Q: What does r²SCAN give for the (100) surface of Ga3NP2 in I-4m2 (7.3 Å film)?
A: The mean distance to the nearest neighbour is 2.126 Å, the distance between the film's outermost nuclei is 6.057 Å and the shortest distance between two atoms is 1.923 Å.

Task: estimate the r²SCAN result for the (11-20) surface of Sc2ZrN2 in R-3m (9.6 Å film).
Answer: mean distance to the nearest neighbour 2.146 Å, distance between the film's outermost nuclei 8.133 Å and shortest distance between two atoms 2.015 Å

Q: What does r²SCAN give for hexagonal InZnCa (10-10) in P-62m, no. 189 (18.8-Å-thick slab)?
A: The mean distance to the nearest neighbour is 2.936 Å, the distance between the film's outermost nuclei is 17.98 Å and the shortest distance between two atoms is 2.737 Å.

Task: estimate the r²SCAN result for tetragonal CuAgAuPd (110) in P4mm, no. 99 (4.0-Å-thick slab).
Answer: mean distance to the nearest neighbour 2.613 Å, distance between the film's outermost nuclei 2.122 Å and shortest distance between two atoms 2.515 Å

Q: What does PBEsol give for monoclinic Ag2Te2Se (100) in C2/m, no. 12 (3.5-Å-thick slab)?
A: The mean distance to the nearest neighbour is 2.546 Å, the distance between the film's outermost nuclei is 2.374 Å and the shortest distance between two atoms is 2.500 Å.

Task: estimate the HSE06 result for the (11-20) surface of SrPtTeO6 in P312 (10.5 Å film).
Answer: mean distance to the nearest neighbour 1.963 Å, distance between the film's outermost nuclei 9.896 Å and shortest distance between two atoms 1.809 Å

Task: estimate the r²SCAN result for trigonal Rh2Ru (11-20) in P-3m1, no. 164 (4.0-Å-thick slab).
Answer: mean distance to the nearest neighbour 2.501 Å, distance between the film's outermost nuclei 2.485 Å and shortest distance between two atoms 2.393 Å

Q: What does r²SCAN give for hexagonal NbLaSi3 (11-20) in P6_3/mmc, no. 194 (9.3-Å-thick slab)?
A: The mean distance to the nearest neighbour is 2.547 Å, the distance between the film's outermost nuclei is 8.593 Å and the shortest distance between two atoms is 2.344 Å.

Task: estimate the r²SCAN result for orthorhombic Al2IrSc (001) in Cmcm, no. 63 (10.5-Å-thick slab).
Answer: mean distance to the nearest neighbour 2.525 Å, distance between the film's outermost nuclei 9.603 Å and shortest distance between two atoms 2.425 Å

Task: estimate the r²SCAN result for hexagonal Al3Ga2PdMg3 (10-10) in P-62m, no. 189 (11.9-Å-thick slab).
Answer: mean distance to the nearest neighbour 2.637 Å, distance between the film's outermost nuclei 10.49 Å and shortest distance between two atoms 2.531 Å

Task: estimate the r²SCAN result for monoclinic Cu2AgCa2 (010) in C2/c, no. 15 (8.4-Å-thick slab).
Answer: mean distance to the nearest neighbour 2.652 Å, distance between the film's outermost nuclei 6.804 Å and shortest distance between two atoms 2.385 Å

Task: estimate the PBEsol result for monoclinic Ga5Au2 (001) in C2/c, no. 15 (4.9-Å-thick slab).
Answer: mean distance to the nearest neighbour 2.602 Å, distance between the film's outermost nuclei 3.088 Å and shortest distance between two atoms 2.575 Å

Q: What does r²SCAN give for orthorhombic AuNi2La2 (110) in Cmmm, no. 65 (11.3-Å-thick slab)?
A: The mean distance to the nearest neighbour is 2.608 Å, the distance between the film's outermost nuclei is 10.04 Å and the shortest distance between two atoms is 2.392 Å.

Q: What does PBEsol give for rhombohedral Ni4PdCo2 (11-20) in R3m, no. 160 (6.3-Å-thick slab)?
A: The mean distance to the nearest neighbour is 2.367 Å, the distance between the film's outermost nuclei is 5.548 Å and the shortest distance between two atoms is 2.294 Å.

Q: What does HSE06 give for the (001) surface of RbBeI3 in C2/m (18.0 Å film)?
A: The mean distance to the nearest neighbour is 2.665 Å, the distance between the film's outermost nuclei is 15.37 Å and the shortest distance between two atoms is 2.358 Å.

Task: estimate the r²SCAN result for tetragonal Al5Ta4 (100) in I4/mmm, no. 139 (8.8-Å-thick slab).
Answer: mean distance to the nearest neighbour 2.764 Å, distance between the film's outermost nuclei 7.393 Å and shortest distance between two atoms 2.725 Å

Q: What does r²SCAN give for tetragonal Al4NiRh2Ru (110) in P4mm, no. 99 (6.3-Å-thick slab)?
A: The mean distance to the nearest neighbour is 2.504 Å, the distance between the film's outermost nuclei is 4.288 Å and the shortest distance between two atoms is 2.385 Å.

Q: What does PBEsol give for a (100) film of Ta2WB2 (about 12 Å thick (on the ordered crystal's own axes), with Ti for the outermost Ta)?
A: The mean distance to the nearest neighbour is 2.167 Å, the height between the outermost atoms is 10.93 Å and the distance from a replaced site to the nearest atom of the rest of the film is 2.290 Å.

Task: estimate the HSE06+D3 result for a freestanding sheet of rhombohedral gallium monotelluride in R-3m, no. 166 (2L).
Answer: mean distance to the nearest neighbour 2.554 Å, height between the outermost atoms 13.53 Å and mean spacing of the layers 8.590 Å

Task: estimate the r²SCAN result for the (100) surface of Pd8InAl2 in C2/m (6.4 Å film).
Answer: mean distance to the nearest neighbour 2.535 Å, distance between the film's outermost nuclei 5.002 Å and shortest distance between two atoms 2.405 Å

Q: What does r²SCAN give for tetragonal Ga2Zn2Y (100) in I4/mmm, no. 139 (6.1-Å-thick slab)?
A: The mean distance to the nearest neighbour is 2.667 Å, the distance between the film's outermost nuclei is 4.587 Å and the shortest distance between two atoms is 2.453 Å.

Task: estimate the r²SCAN result for cubic SnNiRhHf (110) in F-43m, no. 216 (6.7-Å-thick slab).
Answer: mean distance to the nearest neighbour 2.660 Å, distance between the film's outermost nuclei 4.756 Å and shortest distance between two atoms 2.609 Å

Task: estimate the r²SCAN result for trigonal CrMoWC3 (11-20) in P3m1, no. 156 (5.7-Å-thick slab).
Answer: mean distance to the nearest neighbour 2.008 Å, distance between the film's outermost nuclei 4.172 Å and shortest distance between two atoms 1.882 Å

Q: What does r²SCAN give for the (010) surface of TaVGe in Pnma (6.8 Å film)?
A: The mean distance to the nearest neighbour is 2.485 Å, the distance between the film's outermost nuclei is 5.656 Å and the shortest distance between two atoms is 2.371 Å.

Task: estimate the HSE06 result for the (010) surface of CdHgS2 in Pmc21 (14.3 Å film).
Answer: mean distance to the nearest neighbour 2.504 Å, distance between the film's outermost nuclei 12.40 Å and shortest distance between two atoms 2.403 Å

Q: What does HSE06 give for orthorhombic Ag2GeS2Se (110) in Cmc2_1, no. 36 (18.0-Å-thick slab)?
A: The mean distance to the nearest neighbour is 2.328 Å, the distance between the film's outermost nuclei is 17.10 Å and the shortest distance between two atoms is 2.130 Å.

Task: estimate the PBEsol result for trigonal tin ditelluride (0001) in P-3m1, no. 164 (5.7-Å-thick slab).
Answer: mean distance to the nearest neighbour 2.994 Å, distance between the film's outermost nuclei 3.387 Å and shortest distance between two atoms 2.994 Å

Task: estimate the r²SCAN result for orthorhombic Rh3Ir (110) in Pmmm, no. 47 (10.9-Å-thick slab).
Answer: mean distance to the nearest neighbour 2.651 Å, distance between the film's outermost nuclei 8.750 Å and shortest distance between two atoms 2.619 Å

Q: What does r²SCAN give for the (100) surface of Sc6Zr2O in C2/m (17.4 Å film)?
A: The mean distance to the nearest neighbour is 2.580 Å, the distance between the film's outermost nuclei is 15.43 Å and the shortest distance between two atoms is 2.176 Å.

Q: What does PBEsol give for the (100) surface of NbFe4B2 in Cmmm (6.7 Å film)?
A: The mean distance to the nearest neighbour is 2.042 Å, the distance between the film's outermost nuclei is 5.342 Å and the shortest distance between two atoms is 1.697 Å.

Q: What does r²SCAN give for tetragonal RhLaMgGe2 (100) in I-4m2, no. 119 (10.4-Å-thick slab)?
A: The mean distance to the nearest neighbour is 2.645 Å, the distance between the film's outermost nuclei is 8.769 Å and the shortest distance between two atoms is 2.452 Å.

Task: estimate the HSE06 result for orthorhombic BiScO3 (001) in Pnma, no. 62 (11.1-Å-thick slab).
Answer: mean distance to the nearest neighbour 2.074 Å, distance between the film's outermost nuclei 9.940 Å and shortest distance between two atoms 1.971 Å